Compound & Space group & Functional & net magnetic moment μ [Bohr magnetons per atom] \\
\hline
MoCoSi & Cmcm & DFT (r2SCAN) & 0.00 \\
Ca2SnPF3 & R-3m & DFT (r2SCAN) & 0.00 \\
CsHgBi & P2₁/m & DFT (r2SCAN) & 0.00 \\
Ba2HfOS3 & Pnnm & DFT (r2SCAN) & 0.00 \\